[DFT-r2SCAN] LaSbS3 (Pna21): formation energy = -1.39 eV/atom
[DFT-r2SCAN] tetragonal Al₂Ti₆N (I4/mmm, no. 139) (remark: the magnetic order is undecided): net magnetic moment = 0.08 μB/atom
[DFT-HSE06] BaSr(O2)2 (P4/mmm): calculated band gap = 4.17 eV
[DFT-r2SCAN] BaSrSiO4 (P212121), (010) surface: surface energy = 0.95 J/m2
[DFT-r2SCAN] cubic ReNb₃ (Fm3̄m, no. 225), (110) surface plane: surface energy = 2.65 J/m2
[r2SCAN+rVV10] Cs2SnSe3 (C2/m), (010) surface: surface energy = 0.20 J/m2
[DFT-r2SCAN] rhombohedral ZnPt₈K₂ (R3̄m, no. 166), (0001) surface plane: surface energy = 0.86 J/m2
[r2SCAN+rVV10] orthorhombic WSnO₄ (Pbcn, no. 60), (110) surface plane: ionization energy = 6.26 eV
[DD-r2SCANH with spin-orbit coupling] hexagonal Ga₂Ca₆As₂Se₅ (P6₃/mmc, no. 194): calculated band gap = 1.59 eV
[DFT-r2SCAN] hexagonal W₃Ti₂N₆ (P6₃/mcm, no. 193): volume = 10.3 Å³/atom
[DFT-r2SCAN] rhombohedral GaZn₃Co (R3̄m, no. 166), (213̄1) surface plane, nonmagnetic calculation: work function = 4.37 eV
[DFT-r2SCAN] half-Heusler FeTiSb: net magnetic moment = 0.33 μB/atom